{"compound": "RuIrCu4Al6", "space_group": "P2/m", "method": "DFT (PBEsol)", "atomic volume [Å3/atom]": 14.0}
{"compound": "corundum-type indium sesquioxide", "space_group": "R-3c", "method": "DFT (PBEsol)", "remark": "doubtful", "direction-averaged optical dielectric constant": 5.152, "zero-frequency electronic refractive index (directional average)": 2.270, "experiment": "In2O3 (Ia-3): electronic permittivity 3.95; In2O3 (cubic, Tl2O3 type, Ia-3): refractive index 2.08 (at 589.3 nm)"}
{"compound": "Mg3Bi", "space_group": "Pm-3m", "method": "PET-OMAD-S (machine-learned potential)", "polycrystalline longitudinal elastic wave velocity vl [km/s]": 3.548, "S-wave velocity of the polycrystalline material [km/s]": 1.665, "Debye temperature from elastic wave velocities [K]": 194.0}
{"compound": "MgGe2O4", "space_group": "Imma", "method": "DFT-LDA", "effective mass of electrons [m₀]": 0.55}
{"compound": "4H-carborundum", "system": "at 15 GPa", "method": "DFT (PBE)", "lowest ω_opt(Γ) (< 0 if imaginary) [cm-1]": 190.2, "direction-averaged optical dielectric constant": 6.978, "experiment": "SiC (4H, P63mc) at ambient pressure: electronic permittivity 6.56 (in the basal plane)"}
{"compound": "TiVSiGe", "space_group": "Pm", "method": "DFT (PBEsol)", "mean density of states in a window of roughly ±0.2 eV centred on EF [states/eV per atom]": 0.661, "Fermi velocity averaged over the Fermi surface [10⁵ m/s]": 3.357}
{"compound": "bcc elemental tantalum", "method": "DFT (PBE)", "B0 [GPa]": 194, "experiment": "bulk modulus 200 GPa (298 K, isothermal)"}
{"compound": "NiCrO4 (nickel(II) chromate)", "space_group": "Cmcm", "system": "-0.5% axial strain in the [100] direction", "method": "CHGNet 0.3.0 (machine-learned potential)", "ΔE vs. the undeformed cell [meV atom⁻¹]": 0.079, "uniaxial stress (+ tensile, − compressive) [GPa]": -0.443}
{"compound": "B2NSb", "space_group": "P3m1", "method": "DFT-LDA", "mean density of states in a window of roughly ±0.2 eV centred on EF [states/eV per atom]": 0.246}
{"compound": "LaAuSi", "space_group": "I41md", "method": "DFT (PBE)", "atomic volume [Å3/atom]": 23.5}
{"compound": "LaAlO3", "space_group": "P3m1", "method": "DFT (PBEsol)", "hole conductivity effective mass (directional harmonic mean) [m₀]": 4.707}
{"compound": "MgSnN2 (magnesium tin nitride)", "space_group": "P3m1", "system": "(0001)-plane biaxial strain: -1%", "method": "DFT (PBE)", "strain perpendicular to the (0001) plane [%]": 0.637}
{"compound": "Au3Ag2Sn", "space_group": "C2/m", "method": "r2SCAN meta-GGA", "length of lattice vector a [Å]": 8.997, "unit-cell parameter b [Å]": 4.949, "unit-cell edge length c [Å]": 5.775, "density [g/cm^3]": 13.84, "mean NN distance [Å]": 2.864, "β (conventional cell) [degrees]": 120.3}
{"compound": "TlCdI3", "space_group": "Cmcm", "method": "WC", "hole conductivity effective mass (directional harmonic mean) [m₀]": 0.712}
{"compound": "AuSn8Sb", "space_group": "C222", "method": "BLYP", "remark": "doubtful: it relaxed to a cell whose proportions differ from the given one's by over 8%", "formation enthalpy [eV atom⁻¹]": 0.14}
{"compound": "ordered Mg0.2Cd0.8O", "space_group": "I-4m2", "method": "PET-OMat-S (machine-learned potential)", "atomic volume [Å3/atom]": 16.0}